According to r²SCAN+rVV10, a slab model of the monoclinic ZrO2 (-111) surface (P21/c, free-standing, 5 cation layers) (4 O per face in a 44 Å² surface unit cell, each replaced with 2 F) (remark: not checked against measurements) has a Δd_2,3/d_bulk (cation layers counted from the surface, average of both surfaces) of 0.3 %.

At the LAK on r²SCAN geometries level, Te_P-doped InAlP2 (P-4m2) at 3.12% site fraction, 6.8×10²⁰ Te/cm³ (ordered alloy, neutral dopants in a periodic supercell, undoped r2SCAN lattice parameters, without SOC) (remark: not checked against measurements; the sampled k-points may miss some valleys) shows an electron Fermi energy (EF − Ec) with the donors replaced by host atoms and their electrons compensated by jellium of 0.247 eV.

According to B3LYP-D4/C-PCM with 12 explicit outer waters, [Pd(CH2N5)(OH)(H2O)2](aq) (square planar, singlet, ligand bound by 1 ring N; ligand, in any protonation state: 5-aminotetrazolate) has a Pd–N(ligand ring) bond length (mean) of 1.990 Å, an average palladium–hydroxide bond distance of 1.996 Å, a d_avg(Pd–OH₂) of 2.082 Å, a number of H-bonds donated by the solute to the outer waters of 3 and a number of hydrogen bonds accepted from outer-sphere water molecules of 6.

At the r²SCAN+rVV10 level, the reaction O-H* + O-Sn(iPr)(NMe2)2* → (O)2Sn(iPr)(NMe2)* + HNMe2 (later ligand exchange; following O-H* + Sn(iPr)(NMe2)3 → O-Sn(iPr)(NMe2)2* + HNMe2; the grafted Sn is bonded to one O of the surface) on hydroxylated rutile-SnO2(110) carrying 4.7 terminal OH nm⁻² and 4.7 bridging OH nm⁻² (1.29 nm² slab cell) (remark: not checked against measurements; sensitive to the slab's thickness) shows an E_rxn to fully separated products of 0.25 eV, a ΔE_rxn (adsorbed products, before desorption) of -0.71 eV and a desorption energy of the volatile product of 0.96 eV.

At the DFT-r2SCAN level, a Ta atom occupying a Nb lattice site (TaNb) in niobium trialuminide [I4/mmm, no. 139] shows a Bader charge on Ta of -1.19 e, a magnetic moment on the Ta atom of 0 Bohr magnetons, a V_rel of -0.5 Å^3 and a shortest Ta-Al interatomic distance of 2.71 Å.

At the rev-vdW-DF2 level, the band of the O-H stretch of hydrogen-bonded OH bonded to Si (one mode per cell) at the reacting site before the step O-MoCl4* + BEt3 → O-MoEtCl3* + BEt2Cl (earlier: MoCl5 binds at O-H and loses Cl as HCl) on α-cristobalite SiO2(101) with a single-silanol density of 4.9 nm⁻² (lateral cell size 1.6 nm²) (remark: not checked against measurements) shows an infrared intensity per cell for polarization perpendicular to the surface of 85 km/mol.

According to G0W0@ωB97X-D3(BJ)//ωB97X-D3(BJ), gaseous ZrEt4 (name: tetraethylzirconium) (remark: not checked against measurements) has an ionization energy of occupied level 7, counted from the highest, degenerate levels grouped of 15.3 eV, an ionization energy of occupied level 8, counted from the highest, degenerate levels grouped of 19.6 eV, an ionization energy of occupied level 9, counted from the highest, degenerate levels grouped of 23.5 eV and an ionization energy of occupied level 10, counted from the highest, degenerate levels grouped of 35.9 eV.

At the LAK on r²SCAN geometries level, an O atom (neighbours Ga at 1.85 Å (which has 4 O), Ga at 1.87 Å (4 O), Ga at 1.92 Å (4 O); 3.99 Å from the defect) at an O vacancy (charge +2; the missing O was bonded to 2 Ga and 1 Zn; nearest metals Ga at 2.1 Å, Zn at 2.1 Å, Ga at 2.5 Å, Zn at 2.8 Å and Ga at 3.1 Å) in amorphous Ga-Zn-O with Ga:Zn = 2:1 (remark: such values missed their lab check; a learned potential made the glass; includes a lasting rearrangement of the glass) shows a ¹⁷O quadrupole coupling C_Q (eQV_zz/h) of 5.24 MHz and an electric field gradient asymmetry parameter of 0.33.

At the binary-encounter-Bethe (BEB) theory on G0W0 levels//ωB97X-D3(BJ) level, gaseous HfMeF3 (name: trifluoro(methyl)hafnium) (remark: not checked against measurements) shows a maximum total ionisation cross section by electron impact of 10.3 Å² and an electron energy at the ionization cross section maximum of 96 eV.

At the CCSD(T)//ωB97X-D3(BJ) level, the gas-phase dissociation InF3(NCMe) → InF3 + MeCN (NCMe: acetonitrile) (remark: not checked against measurements) shows an energy required to break the bond at T = 0 K of 1.14 eV.

According to TASK on r²SCAN geometries, In:CdS in the wurtzite (P6₃mc) structure at [In] = 2.8×10²⁰ cm⁻³, i.e. 1.39% of the Cd sites (periodically arranged neutral impurities, cell dimensions from r2SCAN+rVV10 for the undoped crystal, no spin-orbit interaction) (remark: the same calculation in HSE06 missed its lab check) has a calculated ΔEg on doping (host-like band edges) of -0.069 eV.

At the HSE06-D3(BJ)//r²SCAN+rVV10 level, the etch step HCl(g) → Cl (on 1 Si) + H (on 1 N) (HCl splitting its H-Cl bond, starting over Si and N) on β-Si3N4(10-10) surface without terminating groups (periodic slab with a lateral area of 1.32 nm²) (remark: not checked against measurements; other bonds change too) shows an E_product,min − E_reactants for the same dissociation, product bonding not necessarily as written of -4.29 eV.